Computed values

[PBEsol] Zr2Te3SeCl4 in Cm, strained +3% in shear between [100] and [010] (remark: doubtful: it relaxed to a cell whose proportions differ from the given one's by over 8%; without LO-TO splitting): highest phonon wavenumber at q = 0 (without LO–TO splitting) = 280 cm⁻¹
[HSE06] MgZn4Se3Te2 in R3m, -2% biaxial strain in the (0001) plane (remark: without LO-TO splitting): highest phonon wavenumber at q = 0 (without LO–TO splitting) = 322 cm⁻¹
[MACE-MPA-0 (machine-learned potential)] Rb2Cu2OSe in Amm2 (remark: without LO-TO splitting): highest phonon wavenumber at q = 0 (without LO–TO splitting) = 572 cm⁻¹
[PET-OMAD-S (machine-learned potential)] Ca3Al2S6 in R3 (remark: without LO-TO splitting): highest phonon wavenumber at q = 0 (without LO–TO splitting) = 486 cm⁻¹
[MACE-MPA-0 (machine-learned potential)] Sc3Se2S2 in C2/m, biaxially strained by +2% in the (001) plane (remark: without LO-TO splitting): highest phonon wavenumber at q = 0 (without LO–TO splitting) = 264 cm⁻¹
[SevenNet-0 (machine-learned potential)] CaAl2Ge2 in P-3m1, on the lattice of YAl2Ge2 (remark: without LO-TO splitting): highest phonon wavenumber at q = 0 (without LO–TO splitting) = 261 cm⁻¹
[r2SCAN] CrB-type MnB (remark: without LO-TO splitting): highest phonon wavenumber at q = 0 (without LO–TO splitting) = 745 cm⁻¹
[PET-OMat-S (machine-learned potential)] NaLiSe in F-43m (remark: without LO-TO splitting): highest phonon wavenumber at q = 0 (without LO–TO splitting) = 232 cm⁻¹